We ran transition-state theory on optB88-vdW//r2SCAN+rVV10 on the reaction O-[C3H9Si]* + Hf(OtBu)4 → O-Hf(OtBu)3* + [C3H9Si]OtBu (Hf(OtBu)4 = tetrakis(tert-butoxo)hafnium) at a full inhibitor layer of (dimethylamino)trimethylsilane (bound by SiMe3(NMe2) + H* → SiC3H9* + C2H7N; 2.5 per nm²) on a-HfO2 (6.7 OH/nm²) (1.19 nm² cell, gas at 10 Pa) (remark: not checked against measurements; crowded by its periodic images; one patch of a glass that a learned potential made; with estimated vibrations) and found that its common logarithm of the forward reaction rate coefficient (per second, from the adsorbed state) at 250 °C is -8.9.
When the reaction MoCl5 → MoCl4* + Cl* at a full inhibitor layer of (dimethylamino)trimethylsilane (bound by SiMe3(NMe2) → SiC5H14N* + ½ H2; 2.0 per nm²) on bare Cu(100) surface (1.01 nm² cell, gas at 10 Pa) is calculated with transition-state theory on rev-vdW-DF2//r2SCAN+rVV10 (remark: not checked against measurements; an unconfirmed saddle; the adsorbed precursor is ionized, so this holds only at about one per cell; with estimated vibrations), the common logarithm of the forward reaction rate coefficient (per second, from the adsorbed state) at 400 °C is 12.4.
When the reaction MoH(C5H5)2* + H2 → MoH2(C5H5)* + CpH on TiN(111), with a full layer of O in the places of the next N, and H on one O in three, carrying the product of O-H* + MoCp2H2 → O-MoH(C5H5)2* + H2 (0.93 nm² cell, gas at 10 Pa) is calculated with transition-state theory on rev-vdW-DF2//r2SCAN+rVV10 (remark: not checked against measurements; from a constrained structure, not a true saddle; the precursor's own reaction is doubtful; the reference surface relaxed to a lower form; with estimated vibrations), the common logarithm of the forward reaction rate coefficient (per second, from the adsorbed state) at 250 °C is -0.4.
When the reaction [C4H9S]* + Al(iBu)3 → iBu* + [C4H9S]Al(iBu)2 (Al(iBu)3 = triisobutylaluminium) at a full inhibitor layer of butanethiol (bound by BuSH → C4H9S* + ½ H2; 6.1 per nm²), less one molecule per cell, on bare W(110) surface (1.48 nm² cell, gas at 10 Pa) is calculated with transition-state theory on optB88-vdW//r2SCAN+rVV10 (remark: not checked against measurements; from a constrained structure, not a true saddle; the reference layer relaxed to a lower form; with estimated vibrations), the common logarithm of the forward reaction rate coefficient (per second, from the adsorbed state) at 250 °C is -32.5.
We ran transition-state theory on rev-vdW-DF2//r2SCAN+rVV10 on the reaction [C4H9S]* + MoO2Cl2 → Cl* + [C4H9S]MoO2Cl at a full inhibitor layer of butanethiol (bound by BuSH → C4H9S* + ½ H2; 6.5 per nm²) on bare NiAl(110) surface (0.92 nm² cell, gas at 10 Pa) (remark: not checked against measurements; a lower path may exist; an inhibitor lifts off the surface, over an unknown barrier; from a constrained structure, not a true saddle; includes a rearrangement of the surface; the top may be a constrained point on the way into the layer; with estimated vibrations) and found that its common logarithm of the forward reaction rate coefficient (per second, from the adsorbed state) at 400 °C is -0.4 and its log10 of the reaction probability at 400 °C is -13.8.
We ran transition-state theory on ωB97M-V//r2SCAN+rVV10 on the reaction CoCp(CO)2 → Co(C5H5)(CO)* + CO (CoCp(CO)2 = dicarbonyl(cyclopentadienyl)cobalt) at a full inhibitor layer of bis(dimethylamino)dimethylsilane (bound by SiMe2(NMe2)2 + H* → SiC4H12N* + C2H7N; 2.1 per nm²), less one molecule per cell, on a-SiO2 (4.1 OH/nm²) (1.45 nm² cell, gas at 10 Pa) (remark: not checked against measurements; one patch of a glass that a learned potential made; the reference layer relaxed to a lower form; the slab has a lower form; with estimated vibrations) and found that its common logarithm of the forward reaction rate coefficient (per second, from the adsorbed state) at 250 °C is -2.9.
When the reaction Ru(acac)3 → Ru(acac)2* + acac* (Ru(acac)3 = tris(acetylacetonato)ruthenium) at a full inhibitor layer of aniline (bound by aniline → C6H6N* + ½ H2; 1.9 per nm²) on bare Ru(0001) (1.57 nm² cell, gas at 10 Pa) is calculated with transition-state theory on rev-vdW-DF2//r2SCAN+rVV10 (remark: not checked against measurements; an unconfirmed saddle; its electronic state is in doubt; with estimated vibrations), the common logarithm of the forward reaction rate coefficient (per second, from the adsorbed state) at 250 °C is -4.4.
When the reaction [C4H9O3P]H* + MoO2Cl2 → [C4H9O3P]MoO2Cl* + HCl at a full inhibitor layer of butylphosphonic acid (bound by BuPO3H2 + OH* → PC4H10O3* + H2O; 1.4 per nm²) on a-WO3 with 4.1 OH/nm² (W native oxide model) (1.46 nm² cell, gas at 10 Pa) is calculated with transition-state theory on ωB97M-V//r2SCAN+rVV10 (remark: not checked against measurements; one patch of a glass that a learned potential made; with estimated vibrations), the common logarithm of the forward reaction rate coefficient (per second, from the adsorbed state) at 400 °C is 9.2.